Computed values

1. (211)-oriented As1 K7 S2 surface (space group Ibam): HSE06, as a correction to r²SCAN+rVV10 (remark: a learned potential puts a cut that couldn't be used 0.06 J/m² lower) ionisation energy by HSE06 2.22 eV, electron affinity by HSE06 at the most stable face 0.79 eV
2. (011)-oriented lithium dichromate surface (space group C2/c): HSE06, as a correction to r²SCAN+rVV10 (remark: about 0.5 eV less on a face of like energy) ionisation energy by HSE06 9.24 eV, electron affinity by HSE06 at the most stable face 5.42 eV
3. (11$\bar{2}$0)-oriented Bi1 I1 O12 Zn6 surface (space group R$\bar{3}$): HSE06, as a correction to r²SCAN+rVV10 ionisation energy by HSE06 7.65 eV, electron affinity by HSE06 5.09 eV
4. (0001)-oriented Br1 Cl3 Ga1 I5 Sn3 surface (space group P$\bar{3}$): HSE06, as a correction to r²SCAN+rVV10 ionisation energy by HSE06 7.50 eV
5. Cs2WS4 (space group Pnma), (001) surface, against: water: HSE06, as a correction to r²SCAN+rVV10 ionisation energy by HSE06 5.52 eV, electron affinity by HSE06 2.50 eV
6. (100)-oriented Al1 As2 K1 Li1 Rb1 surface (space group Pbcm): HSE06, as a correction to r²SCAN+rVV10 ionisation energy by HSE06 1.77 eV, electron affinity by HSE06 at the most stable face -0.82 eV
7. Al2Te3 (space group I-42d), (001) surface: HSE06, as a correction to r²SCAN ionisation energy by HSE06 6.11 eV, electron affinity by HSE06 3.01 eV
8. (010)-oriented F1 Ga7 H1 N7 O4 Zn4 surface (space group Pmn2$_1$), atoms: as cut: HSE06, as a correction to r²SCAN+rVV10 ionisation energy by HSE06 9.87 eV, electron affinity by HSE06 7.39 eV
9. (011)-oriented weberite-type La$_3$TaO$_7$ surface, against: InP: HSE06, as a correction to r²SCAN+rVV10 ionisation energy by HSE06 6.62 eV, electron affinity by HSE06 1.41 eV
10. GaTi2VO8 (space group Pc), (010) surface: HSE06, as a correction to r²SCAN+rVV10 ionisation energy by HSE06 9.31 eV
11. (010)-oriented Al1 As2 Cs2 Li1 surface (space group Ibam): HSE06, as a correction to r²SCAN+rVV10 ionisation energy by HSE06 1.65 eV, electron affinity by HSE06 at the most stable face -0.44 eV
12. (100)-oriented Ag2 Se1 Si1 Te2 surface (space group Cmc2$_1$): HSE06, as a correction to r²SCAN+rVV10 ionisation energy by HSE06 5.16 eV, electron affinity by HSE06 at the most stable face 3.88 eV
13. (111)-oriented Br1 Cl2 In1 surface (space group Fddd): HSE06, as a correction to r²SCAN+rVV10 ionisation energy by HSE06 8.72 eV, electron affinity by HSE06 at the most stable face 4.57 eV
14. (001)-oriented Cl9 H4 Mn2 N1 Rb4 surface (space group I$\bar{4}$m2), against: CdTe: HSE06, as a correction to r²SCAN+rVV10 ionisation energy by HSE06 6.09 eV, electron affinity by HSE06 0.87 eV
15. (001)-oriented zirconium tungstate surface (space group P$\bar{1}$): HSE06, as a correction to r²SCAN+rVV10 ionisation energy by HSE06 9.90 eV, electron affinity by HSE06 6.93 eV
16. (010)-oriented lanthanum tantalate surface (space group C2/c), against: SiC: HSE06, as a correction to r²SCAN ionisation energy by HSE06 7.91 eV, electron affinity by HSE06 2.26 eV